Calculated properties

| Formula | Space group | System | Method | Volume [Å³ per atom] |
|---|---|---|---|---|
| MgZnAl$_4$O$_8$ | F$\bar{4}$3m | (001) plane strained biaxially by +3.6% | DFT (PBE) | 10.0 |